* Ba4CuAu3As4 (Imm2): GAM (remark: doubtful: it includes the strain energy of another functional's geometry) energy of mixing from BaCuAs and BaAuAs in the P63/mmc structure 3.729 meV/atom